formula & system & method & remark & result \\
\hline
CH$_3$CHO adsorbed on the Mo (110) facet & - & rev-vdW-DF2 & - & ΔZPE of adsorption 0.01 eV; Bader net charge Q$_{ads}$ -0.97 e; ΔΦ (after minus before adsorption) at one adsorbate per 1.12 nm² -0.33 eV; top harmonic vibrational frequency of the adsorbed species 3023 1/cm \\
HCl adsorbed on the Si-terminated TiSi(210) surface (b < c < a) & - & rev-vdW-DF2 & - & ΔZPE of adsorption 0.04 eV; Bader net charge Q$_{ads}$ -0.03 e; ΔΦ (after minus before adsorption) at one adsorbate per 0.97 nm² -0.43 eV; top harmonic vibrational frequency of the adsorbed species 2687 1/cm \\
NbCl$_3$ on the Si-terminated (10$\bar{1}$2) surface of NbSi$_2$ & - & rev-vdW-DF2 & the surface itself rearranges & ΔZPE of adsorption 0.04 eV; Bader net charge Q$_{ads}$ -0.35 e; ΔΦ (after minus before adsorption) at one adsorbate per 1.53 nm² 0.34 eV; top harmonic vibrational frequency of the adsorbed species 347 1/cm \\
Si(CH3)3(OC(CF3)(CHC(CF3)(O))) adsorbed on Cu(111) & - & rev-vdW-DF2 & - & ΔZPE of adsorption -0.06 eV; Bader net charge Q$_{ads}$ -0.99 e; ΔΦ (after minus before adsorption) at one adsorbate per 1.41 nm² -0.33 eV; top harmonic vibrational frequency of the adsorbed species 3079 1/cm \\
C6H6 adsorbed on Si-terminated tetragonal MoSi2(112) & - & rev-vdW-DF2 & - & ΔZPE of adsorption 0 eV; Bader net charge Q$_{ads}$ -1.01 e; ΔΦ (after minus before adsorption) at one adsorbate per 1.24 nm² -0.29 eV; top harmonic vibrational frequency of the adsorbed species 3082 1/cm \\
SiHI$_3$ adsorbed on CoSi(100) exposing both Co and Si atoms & - & rev-vdW-DF2 & an adsorbate has partly split; some starts fell apart, so it may be short-lived & ΔZPE of adsorption -0.01 eV; Bader net charge Q$_{ads}$ -0.42 e; ΔΦ (after minus before adsorption) at one adsorbate per 1.17 nm² 0.09 eV; top harmonic vibrational frequency of the adsorbed species 2082 1/cm \\
Al(Me-amd)Cl$_2$ surface species on Al/Co-terminated CoAl(110) & Me-amd: N,N'-dimethylacetamidinate & rev-vdW-DF2 & - & ΔZPE of adsorption 0 eV; Bader net charge Q$_{ads}$ -0.22 e; ΔΦ (after minus before adsorption) at one adsorbate per 0.91 nm² -0.78 eV; top harmonic vibrational frequency of the adsorbed species 3054 1/cm \\
HiPr-amd adsorbed on Si-terminated CoSi2(111) & HiPr-amd: N,N'-diisopropylacetamidine & rev-vdW-DF2 & - & ΔZPE of adsorption 0.07 eV; Bader net charge Q$_{ads}$ -0.12 e; ΔΦ (after minus before adsorption) at one adsorbate per 1.49 nm² -1.43 eV; top harmonic vibrational frequency of the adsorbed species 3165 1/cm \\
CH$_3$CCH adsorbed on TiN(100) exposing both N and Ti atoms & - & rev-vdW-DF2 & - & ΔZPE of adsorption 0.06 eV; Bader net charge Q$_{ads}$ -0.25 e; ΔΦ (after minus before adsorption) at one adsorbate per 1.07 nm² 0.07 eV; top harmonic vibrational frequency of the adsorbed species 2952 1/cm \\
TiF3 adsorbed on Si-terminated C49-TiSi2(021) (axes a < c < b) & - & rev-vdW-DF2 & the surface itself rearranges & ΔZPE of adsorption 0.05 eV; Bader net charge Q$_{ads}$ -0.30 e; ΔΦ (after minus before adsorption) at one adsorbate per 1.36 nm² 0.24 eV; top harmonic vibrational frequency of the adsorbed species 695 1/cm \\
SiCl3OC(CH3)(CHC(CH3)(O)) adsorbed on Si-terminated MnP-type RhSi(011) (axes b < a < c) & - & rev-vdW-DF2 & a lower, chelated state may have been missed & ΔZPE of adsorption 0 eV; Bader net charge Q$_{ads}$ -1.38 e; ΔΦ (after minus before adsorption) at one adsorbate per 1.58 nm² -0.08 eV; top harmonic vibrational frequency of the adsorbed species 3080 1/cm \\
CH3CH(CH3)NCH2 adsorbed on Ni(111) & - & rev-vdW-DF2 & - & ΔZPE of adsorption 0 eV; Bader net charge Q$_{ads}$ -0.39 e; ΔΦ (after minus before adsorption) at one adsorbate per 0.85 nm² -0.91 eV; top harmonic vibrational frequency of the adsorbed species 3015 1/cm \\
cyclo[CH(CH2CH3)CH2CH2CH2CH2] adsorbed on Ru/Si-terminated CsCl-type RuSi(110) & - & rev-vdW-DF2 & - & ΔZPE of adsorption -0.06 eV; Bader net charge Q$_{ads}$ -0.01 e; ΔΦ (after minus before adsorption) at one adsorbate per 0.97 nm² -0.79 eV; top harmonic vibrational frequency of the adsorbed species 3011 1/cm \\
AlHCl2 adsorbed on Ru(0001) & - & rev-vdW-DF2 & - & ΔZPE of adsorption 0.02 eV; Bader net charge Q$_{ads}$ 0.26 e; ΔΦ (after minus before adsorption) at one adsorbate per 1.02 nm² 0.41 eV; top harmonic vibrational frequency of the adsorbed species 1697 1/cm \\
bromine adatom on the HfSi (210) facet terminated by Si (axis convention b < c < a) & - & rev-vdW-DF2 & - & ΔZPE of adsorption 0.02 eV; Bader net charge Q$_{ads}$ -0.58 e; ΔΦ (after minus before adsorption) at one adsorbate per 1.07 nm² 0.51 eV; top harmonic vibrational frequency of the adsorbed species 183 1/cm \\
Ir(CH$_2$CHCH$_2$)(CO)$_3$ adsorbed on IrAl(110) exposing both Al and Ir atoms & - & rev-vdW-DF2 & some starts fell apart, so it may be short-lived & ΔZPE of adsorption 0.01 eV; Bader net charge Q$_{ads}$ -1.28 e; ΔΦ (after minus before adsorption) at one adsorbate per 1.79 nm² 0.03 eV; top harmonic vibrational frequency of the adsorbed species 3119 1/cm \\
Al(C2H5)2Cl adsorbed on Al-terminated RuAl(100) & - & rev-vdW-DF2 & - & ΔZPE of adsorption 0 eV; Bader net charge Q$_{ads}$ -0.43 e; ΔΦ (after minus before adsorption) at one adsorbate per 1.07 nm² 0.16 eV; top harmonic vibrational frequency of the adsorbed species 2987 1/cm \\
HCN adsorbed on Rh(211) & - & rev-vdW-DF2 & - & ΔZPE of adsorption 0.05 eV; Bader net charge Q$_{ads}$ -0.65 e; ΔΦ (after minus before adsorption) at one adsorbate per 1.07 nm² -0.18 eV; top harmonic vibrational frequency of the adsorbed species 2933 1/cm \\
WCl$_3$ adsorbate on the silicon-terminated (112) face of tetragonal-phase WSi$_2$ & - & rev-vdW-DF2 & - & ΔZPE of adsorption 0.02 eV; Bader net charge Q$_{ads}$ -1.37 e; ΔΦ (after minus before adsorption) at one adsorbate per 1.24 nm² 0.57 eV; top harmonic vibrational frequency of the adsorbed species 297 1/cm \\
adsorbed CO on Ni–Si-terminated NiSi(010) (lattice constants ordered b < a < c) & - & rev-vdW-DF2 & - & ΔZPE of adsorption 0.07 eV; Bader net charge Q$_{ads}$ -0.19 e; ΔΦ (after minus before adsorption) at one adsorbate per 1.16 nm² 0.07 eV; top harmonic vibrational frequency of the adsorbed species 2010 1/cm \\
WI$_3$ adsorbed on the W (110) facet & - & rev-vdW-DF2 & a bond is so stretched that an adsorbate may be little more than its pieces; some starts fell apart, so it may be short-lived & ΔZPE of adsorption 0.02 eV; Bader net charge Q$_{ads}$ -0.89 e; ΔΦ (after minus before adsorption) at one adsorbate per 1.14 nm² -0.08 eV; top harmonic vibrational frequency of the adsorbed species 219 1/cm \\
Si(CH3)3(OC(CH3)(CHC(CH3)(O))) adsorbed on Ir(111) & - & rev-vdW-DF2 & - & ΔZPE of adsorption 0.02 eV; Bader net charge Q$_{ads}$ -0.25 e; ΔΦ (after minus before adsorption) at one adsorbate per 1.61 nm² -1.30 eV; top harmonic vibrational frequency of the adsorbed species 3057 1/cm \\
Mo(PF$_3$)$_6$ on the Si-terminated (110) surface of Mo$_3$Si & - & rev-vdW-DF2 & - & ΔZPE of adsorption 0.02 eV; Bader net charge Q$_{ads}$ -0.12 e; ΔΦ (after minus before adsorption) at one adsorbate per 2.03 nm² -0.05 eV; top harmonic vibrational frequency of the adsorbed species 910 1/cm \\
CH$_3$CH$_2$CH$_3$ adsorbed on Al$_3$Sc(111) exposing both Al and Sc atoms & - & rev-vdW-DF2 & - & ΔZPE of adsorption 0 eV; Bader net charge Q$_{ads}$ -0.09 e; ΔΦ (after minus before adsorption) at one adsorbate per 1.16 nm² -0.30 eV; top harmonic vibrational frequency of the adsorbed species 3002 1/cm \\